{"formula": "GaCoMn", "sg": "P3m1", "xc": "r2SCAN", "remark": "the magnetic order is undecided", "magnetic moment per atom [μB per atom]": 0.35}
{"formula": "calcium monoaluminate", "sg": "P21/m", "case": "(0 1 0) surface plane", "xc": "band alignment in G0W0 (on r2SCAN's bands)", "remark": "about 0.4 eV more on a face of like energy", "ionization energy (G0W0) [eV]": 7.51, "one-shot GW electron affinity at the most stable facet [eV]": -0.79}
{"formula": "YbNi2", "sg": "Fd-3m", "xc": "r2SCAN", "maximum local magnetic moment [Bohr magnetons]": 0.27, "saturation magnetisation μ_0M_s [T]": 0.17, "absolute value of the spin polarization at EF [%]": 70, "FM stabilisation energy against the most favourable competing order [meV per magnetic atom]": 4}
{"formula": "Cs2LiSbCl6", "sg": "Fm-3m", "xc": "r2SCAN+rVV10", "shear modulus G [GPa]": 14, "E-modulus [GPa]": 36}